| crystal | symmetry | system | method | result |
|---|---|---|---|---|
| hexagonal zinc sulfide | - | - | PBEsol | lowest optical phonon frequency at Γ (imaginary shown as negative) 68.76 cm-1 |
| Pt2RhTa3 | #123 | - | PBEsol | lowest optical phonon frequency at Γ (imaginary shown as negative) 73.13 cm-1; phonon resistivity ρph perpendicular to c at T = 300 K 14.17 μΩ·cm; ρc (phonon-limited, 300 K) 19.29 μΩ·cm; electron-phonon coupling constant λ 0.515; 300 K electron mean free path 6.418 nm |
| Mg5SSeTe3 | R3m | +1.6% uniaxial strain along [0001] | r²SCAN | lowest optical phonon frequency at Γ (imaginary shown as negative) 29.88 cm-1; direction-averaged optical dielectric constant 4.669; long-wavelength index of refraction (isotropic average) 2.161; Δn (ne − no) -0.004 |
| BrH3Sr2 | #164 | - | PET-OMat-S (machine-learned potential) | lowest optical phonon frequency at Γ (imaginary shown as negative) 75.90 cm-1 |
| Ba2NaOSb | #123 | - | PBEsol | lowest optical phonon frequency at Γ (imaginary shown as negative) 52.23 cm-1 |
| AgGaSc | #187 | +1.5% axial strain along [1-100] at fixed cross-section | PET-MAD-S 1.6 (machine-learned potential) | lowest optical phonon frequency at Γ (imaginary shown as negative) 75.79 cm-1 |
| Cu2HgPt8Zn | #139 | - | PBEsol | lowest optical phonon frequency at Γ (imaginary shown as negative) 49.26 cm-1 |
| Ag2SSe3SiZn | #8 | -0.8% (100) biaxial strain | r²SCAN | lowest optical phonon frequency at Γ (imaginary shown as negative) 40.27 cm-1 |